DFT results

B2GP-PLYP-D3(BJ)//ωB97X-D3(BJ) run on gas-phase dissociation Ni(MeCp)H → Ni(MeCp) + H (remark: not checked against measurements) finished: BDE(0 K) = 2.25 eV
HSE06 ΔSCF run on GaN capped with SiO2 on its polar surfaces, Ga atom (bonded to 3 N at 1.97 to 2.12 Å and 1 Ga at 2.63 Å; 1.8 Å from the defect's centre; 6.2 Å into the GaN from the interface at the Ga face (0001) of GaN) at an N vacancy (charge -1; 5.9 Å into the GaN from the interface at the N face (000-1) of GaN) in a stack (remark: atoms' shifts narrowly missed their lab check; one small model of the interface) finished: Ga 2p core-level shift (CLS) referenced to the same atom in the defect-free cell = -0.77 eV
ωB97M-V//ωB97X-D3(BJ) run on gaseous Sn(tBu)⁺, cation of: (tert-butyl)tin finished: spin multiplicity of the lowest electronic state = 1
r2SCAN+rVV10//rev-vdW-DF2 run on overall reaction Rh(CH2CHCH2)3(g) + (27/8) (CH3)3CNH2(g) → Rh(s) + (21/4) CH3CH2CH3(g) + (27/8) CH2CNH(g) (remark: this method missed its lab check, putting depositions too far uphill) finished: electronic energy change of the reaction, ΔE = 2.66 eV, Gibbs reaction energy at 200 °C, all gases at 1 bar each = -1.42 eV, Gibbs reaction energy at 300 °C, all gases at 1 bar each = -2.18 eV, Gibbs reaction energy at 400 °C, all gases at 1 bar each = -2.92 eV
PBEsol ΔSCF on r2SCAN+rVV10 geometries run on α-cristobalite SiO2(101) with 4.9 single silanols per nm², Hf atom (in C6H20HfN3O3Sn; bonded to 2 O and 3 N) of the adsorbed product of the step Sn-O-H* + Hf(NMe2)4 → Sn-O-Hf(NMe2)3* + HNMe2 (earlier: SnCl4 binds at O-H and loses Cl as HCl, then H2O replaces the grafted group's Cl with OH, releasing HCl (three times)), coverage 0.61 per nm² (remark: its lab check passed, but had no case like this; its calibration, in a metal, may not carry over; the product may have lower forms; less sure for a transition metal in a compound) finished: binding energy Eb of the hafnium 4f7/2 level with respect to the vacuum level of the surface without adsorbates (calibrated to one measured line) = 21.25 eV
dielectric-dependent range-separated hybrid r2SCAN run on Sb_Mo defect in a free-standing 2H-MoSe2 monolayer (remark: the defect holds the carrier little better than the perfect sheet does; such values missed their lab check) finished: (2−/−) thermodynamic transition level above the valence band edge = 2.54 eV, (2−/−) thermodynamic transition level below the conduction band edge = -0.10 eV, charge-state transition energy E(-1/-2) on the absolute vacuum scale = -3.45 eV
RPBE//rev-vdW-DF2 run on reaction MoH(EtCp)2* → Mo(EtCp)2* + H* on Mo(110) (remark: this method puts whole depositions too far uphill) finished: reaction energy with each species adsorbed separately = -0.17 eV
RPBE//rev-vdW-DF2 run on HI adsorbed on Ru(0001) precovered with 7.9 Cl per nm², 1.02 nm² cell (remark: the same calculation in rev-vdW-DF2 missed its lab check on clean surfaces; an adsorbed state may be short-lived; it binds differently on the clean surface) finished: change in E_ads with respect to the pristine surface (positive = less strongly bound) = 0.28 eV
r2SCAN meta-GGA run on O vacancy in a-InGaZnO4 (quench rate 3 K/ps), model 5 (168 atoms/cell), Fermi level at EC, reservoir ½O2 (remark: a learned potential made the glass; not checked against measurements) finished: formation energy at the most stable site in charge state +2 = 1.96 eV
HSE06 hybrid DFT run on regular Si-Si bond with added 2 F near the interface of nitrided SiO2 on Si(001), 1.2 Å deep in Si, measured from interface 1 (remark: one site in one model; not checked against measurements) finished: passivation reaction energy referenced to molecular F2 (EF at Si mid-gap, negative = exothermic) = -7.61 eV, passivation reaction energy (negative if exothermic) from 2 HF, releasing H2 (Fermi level at mid-gap of Si) = -1.80 eV
RPBE//r2SCAN+rVV10 run on clean MnO(100) slab, reaction Mn(acac)* + Hacac(g) → Mn(acac)2* + H* (on O) at a top Mn atom (originally bonded to 5 O), 1.35 nm² supercell (remark: not checked against measurements; a state may be metastable; a structure isn't fully relaxed) finished: reaction energy for uptake of the ligand = -0.09 eV
ωB97M-V/SMD//B3LYP-D4 run on Si-Si bond cleavage in Si(OH)3-SiH3 (a cluster model of silicon) by OH⁻ in aqueous solution, no further explicit waters, etchant at 1 mol/L, associative path (remark: this method missed its lab check; with so few waters the separated reactants lie too high, so the etchant seems too reactive) finished: electronic energy change from the isolated reactants to the product complex = -182.5 kJ mol⁻¹
B2GP-PLYP-D3(BJ)//ωB97X-D3(BJ) run on the gas-phase dissociative electron attachment e⁻ + SnMeI3 → SnMeI2 + I⁻ (remark: not checked against measurements) finished: reaction threshold energy from thermochemistry at 0 K = -0.34 eV
PBEsol (partly with r2SCAN force constants) + T-matrix and Boltzmann transport run on cubic GaAs, substitutional niobium impurity at the gallium site, RTA at 300 K, 1×10^20 uncharged defects per cm³, each with 2 unpaired electrons (remark: the same calculation in r2SCAN missed its lab check; leaves out scattering by the defect's spin or reorientation; from a small supercell, whose images affect the defect strongly) finished: ν at 50% cumulative κL = 1.4 THz, cutoff phonon mean free path for 50% accumulation of κ_lat = 200 nm
RPBE run on Mo2N (fcc metal with ordered N in half of its octahedral holes)(001) / fcc Cu(111) junction, stack order bottom → top, 3:10 coincidence-lattice match, strained by at most 1.5%, twist angle 14° between consecutive crystals' close-packed rows (remark: the same calculation in r2SCAN missed its lab check; an idealized interface) finished: interfacial work of adhesion between the Mo2N underlayer and the Cu overlayer = 1.76 J m⁻²
DD-r2SCAN run on wurtzite AlN in P63mc, hexagonal, substitutional sodium impurity at the aluminum site, ground-state configuration in each charge state (remark: not checked against measurements) finished: lowest principal value of the elastic dipole tensor for q = -1, EF = E_VBM (positive = expansive) = 6.0 eV, elastic dipole tensor, middle principal component, q = -1, EF at VBM, positive if the defect expands the lattice = 16.7 eV, highest elastic dipole principal value for the defect with charge -1, Fermi level at the top of the valence band (expansion positive) = 18.7 eV
r2SCAN + Boltzmann transport with a constant relaxation time run on phi-AgIn2 in I4/mcm, tetragonal, r²SCAN geometry (remark: this method missed its lab check on Hall coefficients for a constant mean free path; the mean Hall coefficient's sign depends on the scattering that is assumed) finished: ordinary RH at 295 K (H ∥ a, low-field limit, negative if electron-like) = -0.456 ×10⁻¹⁰ m³/C, ordinary part of the weak-field Hall coefficient at 295 K for H//c (RH < 0 if electron-like) = -1.11 ×10⁻¹⁰ m³/C, orientation-averaged normal Hall coefficient at 295 K (low field, negative for n-type conduction) = -0.673 ×10⁻¹⁰ m³/C
RPBE//rev-vdW-DF2 run on reaction cyclo[CH(SiH3)CHCHCHCH]* → cyclo[CH(SiH2)CHCHCHCH]* + H* on Si/Ti-terminated C54-TiSi2(131) (axes a < b < c) finished: ETS − EIS, with the adsorbed reactant as initial state = 0.06 eV, apparent activation barrier, referenced to the gas-phase reactant = -0.60 eV
PBEsol ΔSCF on r2SCAN+rVV10 geometries run on bare Ir(111) slab, I atom (bonded to Hf, and to 3 Ir of the surface) of intact adsorbed HfI4, coverage = 0.98/nm2 (remark: its lab check passed, but had no case like this; partly dissociated, with a bond stretched by over 18%; at best metastable, as a reacted form is lower) finished: I 3d5/2 BE (vs. EF, one-point calibration to experiment) = 620.04 eV
ωB97X-D3(BJ) run on gaseous HfCl(OH)2⁺, singlet, cation of: chlorodihydroxohafnium finished: vibrational zero-point energy = 0.746 eV, lowest harmonic vibrational frequency = 97 1/cm, highest harmonic frequency = 3912 1/cm
GGA-PBEsol run on diffusion of the Mo self-interstitial along the coincidence interface of tetragonal MoSi2(110) with Ti(0001), matched at 4:9 surface cells, rotated by 0.1°, Ti strained by 2.8% and 2.5% (remark: the same calculation in r2SCAN missed its lab check; an idealized interface; metastable, as the host can rebuild around the defect) finished: segregation energy of the defect from the MoSi2 lattice interior (negative = trapped at the boundary) = -5.91 eV
ωB97M-V//ωB97X-D3(BJ) run on the gas-phase dissociation IrOBr2⁺ → IrBr2 + O⁺ (remark: not checked against measurements) finished: fragmentation energy at 0 K = 8.33 eV
transition-state theory with Eckart tunneling on ωB97M-V//ωB97X-D3(BJ) run on TiCl4 + SiH4 → Ti(SiH3)Cl3 + HCl (silylation, gas phase) (remark: not checked against measurements) finished: log₁₀[k∞(100 °C)/(cm³ molec⁻¹ s⁻¹)] = -39.6, log₁₀[k∞(200 °C)/(cm³ molec⁻¹ s⁻¹)] = -33.8, log₁₀[k∞(300 °C)/(cm³ molec⁻¹ s⁻¹)] = -30.0, log₁₀[k∞(400 °C)/(cm³ molec⁻¹ s⁻¹)] = -27.3
r2SCAN ΔSCF on HSE06 geometries run on Si3N4 on the polar faces of Al0.25Ga0.75N, N atom (bonded to 1 Si at 1.75 Å and 3 Ga at 1.93 to 2.02 Å; 0.8 Å into the Al0.25Ga0.75N from the interface at the N face (000-1) of Al0.25Ga0.75N) in a stack (remark: atoms' shifts narrowly missed their lab check; one small model of the interface) finished: nitrogen 1s binding energy minus its average over the interior of the Al0.25Ga0.75N = 0.60 eV